Calculated properties

RuLaSrBaO6 (R3), -1.5% [11-20] uniaxial strain | HSE06 (remark: not the ground state) | net magnetic moment μ 0.30 Bohr magnetons per atom
LaPdGeO (P4/nmm) | AM05 | near-Fermi-level density of states (DOS, window half-width ≈ 0.2 eV) 0.306 states/eV per atom
Al2Se3 (aluminum selenide) (R-3m) | HSE06+D3 | calculated Eg 1.16 eV [expt.: Al2Se3 (α): band gap = 3.1 eV]
Tl3TaS4 (I-43m) | PBEsol | formation energy -0.64 eV/atom
Ti3Co intermetallic (Immm), applied [100]–[001] shear of +4.5% | r2SCAN | calculated Eg 0.00 eV [expt.: unstrained Ti3Co (phase not stated): band gap = 0 eV (a metal, no gap)]
FeIn2Si (iron indium silicide) (P63/mmc) | HSE06 (remark: doubtful: it relaxed to a cell whose proportions differ from the given one's by over 8%) | atomic volume 20.4 Å^3/atom
CuGdOSe (P4/nmm), +2.25% [100] uniaxial strain | AM05+U | largest atomic spin magnetic moment 6.865 Bohr magnetons
BaPt2As (I-42d), at 1 GPa | LDA | atomic volume 26.1 Å^3/atom
Ag2Ni3Sn2 intermetallic (R-3m) | r²SCAN+rVV10 | formation energy -0.02 eV/atom
Ba2Bi2O2S3 (C2/m) | SevenNet-0 (machine-learned potential) | atomic volume 26.3 Å^3/atom
MnSrCs2I2Br4 (I4/mmm) | r2SCAN | lowest zone-centre optic mode frequency (negative when imaginary) -26.29 cm^-1
Ge5C (P3m1) | MS-PBEl | near-Fermi-level density of states (DOS, window half-width ≈ 0.2 eV) 0.068 states/eV per atom